Simulation summary

additional Cl atom in a-TaC, mean over cells, without zero-point energy by DFT-r2SCAN (remark: not checked against measurements; the glass itself settled at a site, which makes this unsure; a cell of the glass isn't fully settled; a most stable site has a host atom moved to another place, and a lower one may have been missed; a site's energy may be too low, if the glass itself settled; a learned potential made the glass) => solution energy per atom at the most stable site relative to Cl2 gas -0.61 eV
low-cristobalite SiO2(101) (single-silanol coverage: 4.9 nm⁻²), band of the C-H stretch of CH bonded to two C and Ru (the lower in wavenumber of 2 such; 3 modes per cell) at the reacting site after the step Ru(chd)(CO)3 → Ru(chd)(CO)2* + CO (chd = 1,3-cyclohexadiene), 1.6 nm² cell by r2SCAN+rVV10 (remark: such values missed their lab check in r2SCAN+rVV10; the product may have lower forms) => intensity-weighted centroid of the harmonic frequencies 3121 cm⁻¹, band position with Morse anharmonic correction 2991 cm⁻¹, harmonic wavenumber ν̃ of the deuterated analogue (D instead of H) 2301 cm⁻¹
amorphous multicomponent oxide with In, Ga and Zn cations in a mole ratio of 1:4:1, O atom (bonded to 3 Ga; 2.00 Å from the defect) at an O vacancy holding one H (charge -1; as H on metal; the missing O was bonded to 3 Ga; nearest metals Ga at 1.5 Å, Ga at 2.1 Å, Ga at 2.4 Å, Ga at 3.7 Å and Ga at 3.8 Å) by DFT-r2SCAN (remark: such values missed their lab check; a learned potential made the glass; metals trap two of the electrons, and in HSE06 such forms are almost never as stable as charge +1) => ¹⁷O C_Q 5.81 MHz, asymmetry parameter η of the electric field gradient tensor 0.22
amorphous Ga-Zn-O with Ga:Zn = 1:1, O atom (bonded to 2 Ga and 1 Zn; 2.10 Å from the defect) at interstitial H (charge +1; as a hydroxyl; nearest metals Zn at 2.4 Å, Ga at 2.4 Å, Zn at 2.4 Å, Ga at 2.6 Å and Zn at 3.0 Å) by DFT-r2SCAN (remark: not checked against measurements; a learned potential made the glass; without the cell's charged background, about 0.2 eV higher per unit of positive charge; with the core hole its sign may differ) => initial-state O 1s binding energy relative to the average for oxygen in the defect-free film 0.15 eV, O 1s binding energy shift without final-state effects, relative to the same atom in the absence of the defect 0.23 eV